Simulation summary

When SiH3(NMe2) adsorbed on TiN(111), with a full layer of O in the places of the next N, and H on one O in three (undissociated, 1.08 molecules/nm²) is calculated with r²SCAN+rVV10 (remark: an idealized termination), the O-H(surf)···N hydrogen bond length (shortest, H···N) is 1.49 Å, the largest change in d(Si–N) from the free to the adsorbed molecule is 0.045 Å and the largest change in d(C–N) from the free to the adsorbed molecule is 0.022 Å.
We ran r²SCAN+rVV10 on bis(N,N'-diisopropylacetamidinato)nickel adsorbed on α-cristobalite SiO2(101) with 4.9 single silanols per nm² (undissociated, 0.61 molecules/nm²) and found that its O-H(surf)···N hydrogen bond length (shortest, H···N) is 1.72 Å, its largest change in d(Ni–N) from the free to the adsorbed molecule is -0.074 Å, its largest change in d(C–N) from the free to the adsorbed molecule is 0.052 Å and its largest change in C-C bond length on adsorption is -0.010 Å.
We ran r²SCAN+rVV10 on Br* on β-Si3N4(0001) covered with 6.0 NH2 and 6.0 NH per nm² (coverage of 0.67 nm⁻²) (remark: a self-trapped state could be lower; the gap nearly closes, so it's sensitive to the cell and method) and found that its N-H(surf)···Br hydrogen bond length (shortest, H···Br) is 2.39 Å.
When MeOH adsorbed on Si(100)-(2×1), with one NH2 and one H on each dimer, and every NH2 on the same side of the row (undissociated, 0.85 molecules/nm²) is calculated with r²SCAN+rVV10, the shortest hydrogen bond donated by the adsorbate's O-H group, H···N distance is 1.82 Å, the largest change in d(O–H) from the free to the adsorbed molecule is 0.027 Å, the largest change in d(C–O) from the free to the adsorbed molecule is -0.006 Å and the largest change in d(C–H) from the free to the adsorbed molecule is 0.002 Å.
We ran r²SCAN+rVV10 on MeSO3H adsorbed on bare α-MoO3(010) (undissociated, 0.77 molecules/nm²) and found that its shortest O-H···O hydrogen bond length, from the adsorbate's H to the acceptor is 1.86 Å, its largest change in d(S–O) from the free to the adsorbed molecule is -0.021 Å and its largest change in d(O–H) from the free to the adsorbed molecule is 0.011 Å.
We ran r²SCAN+rVV10 on Me2S2 adsorbed on hydroxylated α-Al2O3(0001), with 15.3 bridging OH per nm² (coverage 0.73 per nm², intact) and found that its O-H(surf)···S hydrogen bond length (shortest, H···S) is 2.48 Å.
We ran r²SCAN+rVV10 on CF3COOH on 4H-SiC(0001) terminated by one OH group per surface Si atom (undissociated, 1.02 molecules/nm²) (remark: an idealized termination) and found that its shortest O-H···O hydrogen bond length, from the adsorbate's H to the acceptor is 1.58 Å, its largest change in d(O–H) from the free to the adsorbed molecule is 0.041 Å, its largest change in d(C–O) from the free to the adsorbed molecule is -0.026 Å and its largest change in d(C–F) from the free to the adsorbed molecule is 0.007 Å.
When NH3/GaN(10-10)-(NH2,H) with one NH2 on every top Ga and one H on every top N (undissociated, 1.01 molecules/nm²) is calculated with r²SCAN+rVV10, the shortest N-H···N hydrogen bond length, from the adsorbate's H to the acceptor is 2.18 Å and the largest change in d(N–H) from the free to the adsorbed molecule is 0.010 Å.
When EtSH adsorbed on Si0.5Ge0.5(100), with OH on each dimer's Si and H on its Ge, on alternate sides of the row (undissociated, 0.82 molecules/nm²) is calculated with r²SCAN+rVV10 (remark: one random arrangement of the alloy), the O-H(surf)···S hydrogen bond length (shortest, H···S) is 2.24 Å and the largest change in d(S–C) from the free to the adsorbed molecule is 0.010 Å.
We ran r²SCAN+rVV10 on HF adsorbed on fluorinated rutile TiO2(110), with 5.2 terminal F and 5.2 bridging F per nm² (coverage 0.87 per nm², intact) (remark: the surface is metastable, as it has a lower form) and found that its shortest F-H···F hydrogen bond length, from the adsorbate's H to the acceptor is 1.80 Å and its largest change in d(F–H) from the free to the adsorbed molecule is 0.010 Å.
When adsorbed CO2 on amorphous HfO2 at an OH coverage of 6.7 groups per nm² (undissociated, 0.84 molecules/nm²) is calculated with r²SCAN+rVV10 (remark: one small patch, and a learned potential made the glass; at best metastable, as a reacted form is lower in r2SCAN+rVV10), the shortest O-H···O hydrogen bond length, from surface H to acceptor O is 2.18 Å and the largest change in d(C–O) from the free to the adsorbed molecule is 0.004 Å.
When adsorbed HCl on a-Si2N2O with coverages of 1.7 nm⁻² NH2, 3.4 nm⁻² OH and 3.4 nm⁻² NH (undissociated, 0.85 molecules/nm²) is calculated with r²SCAN+rVV10 (remark: one small patch, and a learned potential made the glass; the surface is metastable, as it has a lower form; at best metastable, as a reacted form is lower in r2SCAN+rVV10), the shortest hydrogen bond donated by the adsorbate's Cl-H group, H···O distance is 1.46 Å and the largest change in d(Cl–H) from the free to the adsorbed molecule is 0.102 Å.
We ran r²SCAN+rVV10 on HCl adsorbed on Ge(100)-(2×1) with one OH and one H per dimer, all OH on the same side of the row (undissociated, 0.78 molecules/nm²) (remark: at best metastable, as a reacted form is lower in r2SCAN+rVV10) and found that its shortest hydrogen bond donated by the adsorbate's Cl-H group, H···O distance is 1.51 Å and its largest change in d(Cl–H) from the free to the adsorbed molecule is 0.090 Å.